DFT results

DFT-r2SCAN run on shandite-type SnInCo3S2 finished: ρ = 7.31 g/cm³, E_hull (compound itself excluded from the hull) = 34 meV per atom, cohesion energy = 4.01 eV atom⁻¹
r2SCAN+U run on monoclinic Mo2LiNaO4 (space group C2/m, no. 12) finished: ρ = 5.40 g/cm³, E_hull (compound itself excluded from the hull) = 17 meV per atom
r2SCAN+U run on LuCuO3 (space group Pnma) finished: four-phonon contribution to the total scattering rate of heat-carrying phonons at room temperature (BTE, r2SCAN+U) = 5.3 %
DFT-r2SCAN run on Hf2TiO6 (space group I41/a) finished: net magnetization = 0.00 μB per atom
full matrix elements in PBEsol, on HSE06's bands run on tetragonal SnGa2MgN4 (space group I-42m, no. 121) finished: electron mobility calculated with full electron–phonon matrix elements = 1700 cm²/(V s)
DFT-r2SCAN run on rhombohedral WNb3PbRbO12 (10-11) surface (space group R3m, no. 160), alt. termination finished: surface formation energy = 0.89 J m-2
DFT-r2SCAN run on trigonal ZnCdSrSb2 (space group P3m1, no. 156) finished: mean atomic volume = 29.2 Å3/atom
r2SCAN+rVV10 run on cubic AcAs (space group Fm-3m, no. 225) finished: net magnetization = 0.00 μB per atom